1. Si0.5Ge0.5(100)-(2×1), with one H on each dimer atom, etch step (*Si)2(*SiH)Ge(OH) + H2O(g) + H2O(g) → (*Si)2Ge(OH)2 + *SiH2 + H2O(g) (H2O breaking the Ge-Si dimer bond, with a second H2O as the proton's relay), at the Ge that starts bonded to O at 1.81, Si at 2.40, Si at 2.41 and Si at 2.46 Å, whose 2.46 Å bond breaks, 1.22 nm² cell: r2SCAN+rVV10 (remark: one random arrangement of the alloy; the saddle may be that of another motion) change in the slab's outward dipole per simulation cell on going from the unreacted surface to the saddle point 0.19 e Å, Hirshfeld atomic charge q(Ge) of the reacting atom at the TS 0.29 e, Hirshfeld atomic charge q(Si) of the reacting atom at the TS -0.07 e
2. AlN (P63mc), recoiling Al atom, wurtzite structure, bonded to 4 N, 192-atom cell at 0 K, kicked about 3° off [000-1], 69° from pointing at a bonded neighbour, on a line that passes 0.2 Å from the N atom 3.1 Å ahead: r2SCAN molecular dynamics highest kinetic energy reached by any atom except the primary knock-on atom after a recoil of 35.7 eV 11.7 eV, highest kinetic energy reached by any atom except the primary knock-on atom after a recoil of 42.8 eV 15.8 eV, highest kinetic energy reached by any atom except the primary knock-on atom after a recoil of 51.4 eV 20.6 eV, highest kinetic energy reached by any atom except the primary knock-on atom after a recoil of 61.6 eV 26.6 eV, highest kinetic energy reached by any atom except the primary knock-on atom after a recoil of 74 eV 34.3 eV, highest kinetic energy reached by any atom except the primary knock-on atom after a recoil of 88.7 eV 43.4 eV
3. surface reaction Ta(CH₃OH)(CH₃O)₂N* → Ta(CH₃O)₂N* + CH₃OH* on the N termination of ε-phase TaN(101̄1): RPBE//rev-vdW-DF2 (remark: this method puts whole depositions too far uphill) energy change of the surface reaction, each species adsorbed on its own -0.74 eV
4. *CH₃OH → *CH₂OH + *H on Rh(111) predosed with fluorine to 11.9 atoms nm⁻², cell cross-section 1.01 nm^2: harmonic transition-state theory on rev-vdW-DF2 (remark: this method missed its lab check on clean surfaces' barriers; includes a transfer of charge that depends on the cell, and is probably overstated; the barrier may be too high, as the path starts above the reactants' lowest state; only an estimate, as no saddle converged) log10 of the site-normalized backward rate constant in s⁻¹ at unit coverages, 300 °C 2.6
5. dried amorphous SiO2, with strained, exposed Si and 1.4 free OH per nm², C atom (in C9H17N2Zr; bonded to 3 H and N; one of 4 alike) of reacted ZrCp(NMe2)3 (split into C9H17N2Zr (on O) and C2H6N (on Si)), coverage 0.69 per nm²: r2SCAN ΔSCF on r2SCAN+rVV10 geometries (remark: not checked against measurements; one small patch, and a learned potential made the glass; the surface is metastable, as it has a lower form; other products may be lower) C 1s CLS w.r.t. C coordinated to 3 H and 1 N in the free CpZr(NMe2)3 molecule -0.02 eV, initial-state part of the C 1s shift (relative to C bonded to 3 H and N in gaseous ZrCp(NMe2)3) 0.69 eV
6. wurtzite GaN (P63mc), Ir on Ga's site, charge -1, spin 3/2, about C3v symmetry, nucleus: N with 3 Ga at 1.90 to 1.91 Å and 1 Ir at 2.14 Å, 2.14 Å from the atom with the most spin, mean of 3 alike: hybrid DFT (HSE06) ¹⁴N HFC principal value A_ii (lowest in magnitude) 6.23 MHz, principal component of A(¹⁴N) with the second-largest magnitude 6.37 MHz, largest-magnitude principal value of the ¹⁴N hyperfine tensor 10.2 MHz, core-polarization contribution to the ¹⁴N isotropic hyperfine coupling constant -2.28 MHz
7. aqueous cleavage of the Si-O bond of Si(CH₂CH₂CF₃)(OH)₂-OSiH₃ (a cluster model of a low-k film or a silane's monolayer) by acid hydrolysis with H₃O⁺, microsolvated by 3 extra waters, 1 mol/L etchant, associative route: r2SCAN-D4/SMD//B3LYP-D4 (remark: this method missed its lab check; probably too high, as the hydronium must stay beside the bond) ΔG_RC relative to isolated reactants (T = 25 °C) 35.9 kJ/mol, first transition-state Gibbs energy referenced to infinitely separated reactants (silicon–oxygen bond formation and 2 hydrogen transfers, 25 °C) 91.4 kJ/mol, ΔG(INT) vs. separated reactants (adduct, 25 °C) 84.5 kJ/mol, Gibbs free energy of TS2 (Si–O bond cleavage with H transfer) relative to the separated reactants at 25 °C 92.0 kJ/mol, Gibbs energy ΔG of the post-reactive complex relative to the reactants at infinite separation (25 °C) 48.6 kJ/mol
8. SiH3SiH2 adsorbed on Mo(110) precovered with 5.3 I per nm², 1.12 nm² cell: rev-vdW-DF2 (remark: the layer rearranges into a higher form than its reference, and a lower one may exist; an adsorbate has partly split; an adsorbed state may be short-lived) net Bader charge of the adsorbate -0.76 e, change in surface work function after adsorption 0.05 eV, highest harmonic wavenumber of the adsorbate 2104 cm⁻¹